Simulation summary

SiCl2CH3* on the Si-terminated RhSi(011) surface (MnP structure type, axes b < a < c)
functional: rev-vdW-DF2
remark: some starts fell apart, so it may be short-lived
sum of net atomic Bader charges over the adsorbate: -0.11 e
Δφ on adsorption at 1.58 nm² per adsorbate: -0.09 eV
highest harmonic wavenumber of the adsorbate: 3033 1/cm

amorphous HfO2 with 6.7 OH per nm², reaction OH* + Hhfac → hfac* + H2O (Hhfac = hexafluoroacetylacetone (enol)), 1.19 nm² cell, gas at 10 Pa
functional: transition-state theory on rev-vdW-DF2//r²SCAN+rVV10
remark: not checked against measurements; one patch of a glass that a learned potential made; other bonds change too; with estimated vibrations
Arrhenius activation energy for desorption of the gaseous product at 250 °C: 1.64 eV
log10 of the first-order rate constant for desorption of the gaseous product in s⁻¹ at 250 °C: -0.7

non-crystalline In-Zn oxide of metal composition In:Zn = 2:1, In atom (neighbours O at 2.04, 2.11, 2.21 and 2.36 Å; H at 1.82 Å; nearest metal Zn at 3.10 Å; 1.82 Å from the defect) at interstitial H (charge -1; as H on metal; nearest metals In at 1.8 Å, In at 2.1 Å, In at 2.7 Å, Zn at 3.1 Å and Zn at 3.4 Å)
functional: HSE06 ΔSCF on r²SCAN geometries
remark: not checked against measurements; a learned potential made the glass; usually not the lowest form at this charge; without the cell's charged background, about 0.2 eV higher per unit of positive charge
In 3d core-level binding energy shift relative to the In average in the defect-free film: 0.28 eV

the reaction AlH3Cl* + NiCl* → AlH2Cl* + NiHCl* on Al/Ni-terminated NiAl(110)
functional: rev-vdW-DF2
remark: this method missed its lab check
transition-state energy relative to the separately adsorbed reactants: 0.36 eV

non-crystalline In-Ga oxide of metal composition In:Ga = 1:1, In atom (bonded to 5 O; 2.45 Å from the defect) at an O vacancy holding one H (charge +1; as H on metal; the missing O was bonded to 3 In; nearest metals In at 2.0 Å, In at 2.1 Å, In at 2.5 Å, Ga at 3.2 Å and In at 3.5 Å)
functional: r²SCAN
remark: not checked against measurements; a learned potential made the glass; without the cell's charged background, about 0.2 eV higher per unit of positive charge; with the core hole its sign may differ
initial-state In 1s binding energy relative to the average for indium in the defect-free film: 0.84 eV
initial-state chemical shift of the In 1s XPS binding energy from the same atom's defect-free value: 0.59 eV

hydroxylated anatase TiO2 (001) surface, terminal OH density 4.7 nm⁻², following replacement of 1.6 OH nm⁻² by Cl, reaction OH(surface) + 1/2 Cl2(g) → Cl(surface) + 1/2 O2(g) + 1/2 H2(g), 1.28 nm^2 surface supercell
functional: RPBE//r²SCAN+rVV10
remark: not checked against measurements
mean reaction energy between zero coverage and this coverage: 1.37 eV

(Mg, Ta) co-doped BaTiO3 perovskite (1 Mg and 2 Ta on Ti sites per 8 f.u.), lowest-energy config. found, stress = 0, SG Cm
functional: r²SCAN+rVV10
remark: not checked against measurements
O contribution to the valence band maximum: 0.98
CBM Ti fraction: 0.76
CBM Ta fraction: 0.14
CBM O fraction: 0.08

wurtzite-type GaN with boron substituted on 4.17% of the cation sites, stress-free, one Ga46B2N48 SQS, most favourable unconstrained ferroelectric reversal path identified in a cell of 48 f.u.
functional: HSE06 on r²SCAN+rVV10 geometries
remark: not checked against measurements
ferroelectric switching barrier: 104.8 meV per formula unit

hydrolytic cleavage of the silicon–oxygen bond of the SiO2 model compound Si(OSiH3)(OH)F-OSiH3 by H2O in an aqueous medium, associative route in pure H₂O, 3 explicit waters in addition to the reactants
functional: ωB97M-V/SMD//B3LYP-D4
remark: this method missed its lab check; the change with temperature is unreliable
ΔG‡ at 80 °C (maximum rise in G from the reactants or any prior minimum): 68.2 kJ/mol
log₁₀(k_TST/s⁻¹) per bond (pure H₂O, 80 °C): 2.8
ΔG‡ at 160 °C (maximum rise in G from the reactants or any prior minimum): 82.9 kJ/mol
log₁₀(k_TST/s⁻¹) per bond (pure H₂O, 160 °C): 3.0

gas-phase dissociative electron attachment e⁻ + AuMe(CNMe) → Au(CNMe) + CH3⁻, CNMe: methyl isocyanide
functional: r²SCAN-D4//ωB97X-D3(BJ)
remark: not checked against measurements
thermochemical threshold at 0 K: 3.47 eV

hydrogen-passivated (2×1) reconstruction of the silicon (001) surface, outside the reaction site, reaction Ge2H6(g) → Ge2H5* + H* (dissociative adsorption; Ge2H5 goes to the Ge atom and H to the Si atom) at the two atoms of one dimer (bare Si and bare Ge), periodic surface cell, 2.36 nm²
functional: RPBE//r²SCAN+rVV10
remark: r2SCAN+rVV10 missed its lab check on barriers
forward reaction barrier from the adsorbed state: 0.30 eV
apparent activation energy (TS relative to the separated reactants): 0.37 eV
ΔE‡_rev: 1.82 eV
overall energy barrier (largest rise from any state to a later one): 0.37 eV

amorphous Si3N4 with 4.3 NH2 and 4.3 NH per nm², reaction N-H* + HfCp(NMe2)3 → N-Hf(C5H5)(NMe2)2* + HNMe2 (HfCp(NMe2)3 = (cyclopentadienyl)tris(dimethylamido)hafnium) at a full inhibitor layer of acetylacetone (enol) (bound by Hacac + NH2* → C5H7O2* + NH3; 3.4 per nm²), less one molecule per cell,, 1.16 nm² cell, gas at 10 Pa
functional: transition-state theory on HSE06-D3(BJ)//r²SCAN+rVV10
remark: not checked against measurements; from a constrained structure, not a true saddle; its edge-sharing tetrahedra may be unusually reactive; one patch of a glass that a learned potential made; the slab has a lower form; with estimated vibrations
Arrhenius activation energy for reaction from the adsorbed state (250 °C): 2.28 eV
log10 of the rate constant from the adsorbed state in s⁻¹ at 250 °C: -11.0
log10 of the reaction probability per surface collision at 250 °C: -22.7

porous OSG (SiCOH) with CH3/Si = 2/3 (Si27C18O45H54 cell), one HCl molecule, TS structure, migration bottleneck in one model cell, d(center–nearest atom) = 3.03 Å in the pristine glass, shortest contact r(H···H) = 2.36 Å
functional: r²SCAN+rVV10
remark: the glass is a bond-switching model; the gas only turns or shifts at the saddle; the top is approximate, as no saddle converged
maximum guest harmonic frequency in the frozen-host approximation: 2920 1/cm
2nd highest guest harmonic frequency in the frozen-host approximation: 160 1/cm
3rd highest harmonic frequency from the guest-only partial Hessian: 50 1/cm

the fifth transition state in the aqueous cleavage of the Si-N bond of Si(NH2)2F-NHSiH3 (a cluster model of silicon nitride) by water (helped by NH4⁺), 3 further explicit waters, etchant at 1 mol/L, associative path; at this point: Si-O forms and H transfer
functional: ωB97M-V/SMD//B3LYP-D4
bond order (Wiberg) of the Si–N linkage to the departing fragment: 0.72
central Si atomic charge (IAO): 1.84 e
IAO charge on the leaving N: -1.21 e
bond order (Wiberg) of the nascent Si–O bond: 0.14

Si (Fd-3m), interstitial H at the Lomer edge dislocation, Burgers vector 1/2⟨110⟩, line along ⟨110⟩, glide plane (001), core structure: 5/7 ring, one defect per 15.4 Å of line
functional: r²SCAN
remark: the crystal between the cell's cores is strongly sheared
nearest-neighbor distance of H in bulk, q = +1: 1.59 Å
Löwdin partial charge of H in the bulk for the +1 charge state: -0.11 e

intermediate of the gas-phase ligand exchange Nb((CH3)3CN)(N(CH3)2)3 + AlH3 → NbH((CH3)3CN)(N(CH3)2)2 + AlH2(N(CH3)2), singlet, with both the reactant and the product bonds
functional: PW6B95-D3(BJ)//ωB97X-D3(BJ)
remark: not checked against measurements
enthalpy relative to the separated reactants at 298 K: -165.9 kJ/mol

unsupported (001) nanosheet comprising 6 cationic layers of orthorhombic Pca21-Hf0.5Zr0.5O2, polar axis c, Hf and Zr in alternate planes, at +3% biaxial strain, with 1 × (OH⁻ added on the positive face and H⁺ added on the negative face) per 28 Å² cell
functional: r²SCAN on r²SCAN+rVV10 geometries
remark: not checked against measurements; sensitive to the arrangement of H
E_vac at the face with positive polarisation charge referenced to E_vac at the face with negative polarisation charge: 0.70 eV

non-crystalline In-Ga oxide of metal composition In:Ga = 2:1, O atom (bonded to 1 In and 2 Ga; 2.91 Å from the defect) at interstitial H (charge -1; as a hydroxyl; nearest metals Ga at 2.4 Å, In at 2.7 Å, In at 2.8 Å, In at 2.8 Å and In at 3.2 Å)
functional: LAK on r²SCAN geometries
remark: such values missed their lab check; a learned potential made the glass; it may ionize in a larger cell; metals trap two of the electrons, and in HSE06 such forms are almost never as stable as charge +1
oxygen-17 quadrupolar coupling C_Q: 4.92 MHz

monoclinic Hf0.5Zr0.5O2 (P21/c) alloyed with Gd and Ta at 6.25% and 6.25% of the metal sites, respectively, unstressed, disorder represented by a single Hf14Zr14Gd2Ta2O64 quasirandom cell
functional: LDA
remark: not checked against measurements
mean high-frequency relative permittivity: 5.18

θ-Al2O3 (No. 12), N–vacancy complex (N(O)–V(Al)), charge +3, at a 3-fold site of O, Cs symmetry, local vibrational mode: the highest of 2
functional: r²SCAN
remark: its lab check passed, but had no case like this
harmonic wavenumber: 1136 1/cm
harmonic vibrational frequency with the defect's ¹⁴N replaced by ¹⁵N: 1109 1/cm

amorphous In-Ga-Zn-O (In:Ga:Zn = 1:3:6), Zn atom (neighbours O at 1.90, 2.13, 2.15 and 2.41 Å; nearest metal Ga at 2.72 Å; 1.62 Å from the defect) at an O vacancy (charge +1; the missing O was bonded to 1 Ga and 2 Zn; nearest metals Zn at 1.6 Å, Ga at 1.8 Å, Zn at 2.4 Å, Zn at 2.6 Å and Ga at 2.8 Å)
functional: r²SCAN
remark: not checked against measurements; a learned potential made the glass; the isotropic part lacks core polarization; this form is never the stable one in HSE06
a_iso(⁶⁷Zn): 197 MHz
smallest-magnitude ⁶⁷Zn A-tensor principal component: 187 MHz
⁶⁷Zn hyperfine principal value (intermediate in magnitude): 192 MHz
⁶⁷Zn hyperfine principal value (largest in magnitude): 213 MHz

formation of MoCl2* and OH* from Mo(OH)Cl2* on the Mo/N-terminated (001) facet of β-phase Mo2N
functional: harmonic transition-state theory on RPBE//rev-vdW-DF2
log10 k_fwd (s⁻¹) at 200 °C: 7.4
log10 k_fwd (s⁻¹) at 300 °C: 8.4
log10 k_fwd (s⁻¹) at 400 °C: 9.1
log10 of the reverse rate coefficient in s⁻¹ per surface site at 300 °C, for unit coverages of the reacting species: 10.2

the gas-phase dissociation AlMe2(OSiH3)⁺ → AlMe(OSiH3) + CH3⁺
functional: ωB97M-V//ωB97X-D3(BJ)
remark: not checked against measurements
ΔE of dissociation at 0 K: 4.17 eV

a free-standing (001) film of 12 cation layers cut from monoclinic (P21/c) ZrO2, bare
functional: r²SCAN+rVV10
remark: not checked against measurements
average surface M–O_2c bond length: 2.04 Å
average Bader charge on surface O atoms bonded to 2 cations: -1.28 e
average surface M–O_3c bond length: 2.06 Å
average Bader charge on surface O atoms bonded to 3 cations: -1.29 e
average surface M–O_4c bond length: 2.25 Å
average Bader charge on surface O atoms bonded to 4 cations: -1.38 e